At the hybrid DFT (HSE06) level, Pb substituting for Cu in 2H-CuAlO2 [P63/mmc] (1 in 8) shows a calculated widest gap near the Fermi level of 0.805 eV and a calculated gap between filled and empty levels of 0.000 eV.
At the r2SCAN+D3(BJ) level, monoclinic In$_5$GaP$_6$ [Cm] shows a calculated widest gap near the Fermi level of 1.144 eV and a calculated gap between filled and empty levels of 1.144 eV.
At the hybrid DFT (HSE06) level, rhombohedral SnSb$_2$Te$_4$ [R-3m] shows a calculated widest gap near the Fermi level of 0.488 eV and a calculated gap between filled and empty levels of 0.488 eV.
At the DFT (PBEsol) level, triclinic K$_2$MgH$_4$Cr$_2$O$_{10}$ [P-1] shows a calculated widest gap near the Fermi level of 2.824 eV and a calculated gap between filled and empty levels of 2.824 eV.